{"compound": "MgCdZn2Te4", "space_group": "P-4m2, no. 115", "method": "PET-OMat-S (machine-learned potential)", "energy of formation [eV/atom]": -0.6}
{"compound": "Zn3Se2O", "space_group": "Cmc21", "method": "LDA", "remark": "doubtful: it includes the strain energy of another functional's geometry", "energy of formation [eV/atom]": -0.9}
{"compound": "CsAgAlF6", "space_group": "C2, no. 5", "method": "SOGGA", "energy of formation [eV/atom]": -2.5}
{"compound": "VNbP2", "space_group": "P-3m1, no. 164", "method": "r²SCAN", "energy of formation [eV/atom]": -0.9}
{"compound": "In3TiRh4", "space_group": "P4/mmm, no. 123", "method": "GGA-PBEsol", "energy of formation [eV/atom]": -0.6}
{"compound": "La2CuPS5", "space_group": "Ima2, no. 46", "method": "HSE", "energy of formation [eV/atom]": -1.5}
{"compound": "Ir3Ge", "space_group": "I4/mcm, no. 140", "method": "rSCAN", "energy of formation [eV/atom]": -0.1}
{"compound": "TiWN2", "space_group": "P-6m2, no. 187", "method": "RPA@r²SCAN", "energy of formation [eV/atom]": -0.8}
{"compound": "Zn7S6Se", "space_group": "R3m, no. 160", "method": "r²SCAN+D3(BJ)", "energy of formation [eV/atom]": -1.0}
{"compound": "ordered Cd0.8Mg0.2S", "space_group": "R3m, no. 160", "method": "GGA-PBEsol", "energy of formation [eV/atom]": -0.8}
{"compound": "MgIr2Sn2", "space_group": "P-3m1, no. 164", "method": "vdW-DF-cx", "energy of formation [eV/atom]": -0.3}
{"compound": "Mo8NbW", "space_group": "P-1, no. 2", "method": "PET-OMat-S (machine-learned potential)", "energy of formation [eV/atom]": 0.0}